Computed values

Q: What does HSE06 give for Ge4Se3Te (space group Cmmm)?
A: The ΔEf is -0.10 eV atom⁻¹.

Task: estimate the HSE06 result for Sn4MgSeTe4 (space group I4mm).
Answer: ΔEf -0.41 eV atom⁻¹

Q: What does PBEsol give for silver aluminium selenide (AgAlSe2) (space group P4_2/m)?
A: The ΔEf is -0.50 eV atom⁻¹.

Q: What does LDA give for Al2Cu2Rh (space group P3m1)?
A: The ΔEf is -0.35 eV atom⁻¹.

Task: estimate the TM result for MgZr3Pt2PdAl2 (space group Amm2) (remark: doubtful: it includes the strain energy of another functional's geometry).
Answer: ΔEf -0.81 eV atom⁻¹

Q: What does MS-PBEl give for SnPdZr (space group P6_3mc)?
A: The ΔEf is -0.86 eV atom⁻¹.

Q: What does LDA give for Bi4As2TeSe3 (space group Cm) (remark: doubtful: it includes the strain energy of another functional's geometry)?
A: The ΔEf is -0.14 eV atom⁻¹.

Task: estimate the LDA result for Ge3C (space group R-3m).
Answer: ΔEf 0.59 eV atom⁻¹

Task: estimate the LDA result for Au2GeS3 (space group Cmc21) (remark: doubtful: it includes the strain energy of another functional's geometry).
Answer: ΔEf -0.09 eV atom⁻¹

Q: What does vdW-DF-cx give for RuZrLiSb (space group F-43m)?
A: The ΔEf is -0.61 eV atom⁻¹.

Task: estimate the LDA result for HfMo3S5Te3 (space group P3m1) (remark: doubtful: it includes the strain energy of another functional's geometry).
Answer: ΔEf -0.81 eV atom⁻¹

Task: estimate the HSE06 result for Ca2P (space group I4_1/amd).
Answer: ΔEf -0.91 eV atom⁻¹